[r2SCAN] Zr4IrAu (P4/mmm, No. 123): states at the Fermi level per eV per atom of its element (Zr 4d) = 0.48, states at the Fermi level per eV per atom of its element (Ir 5d) = 0.77, states at the Fermi level per eV per atom of its element (Au 5d) = 0.080